Simulation summary

## MgCN2 (magnesium cyanamide) (I-42d)
r²SCAN results
B0: 61 GPa

## K2YNb5O15 (Cmmm)
r²SCAN results
B0: 177 GPa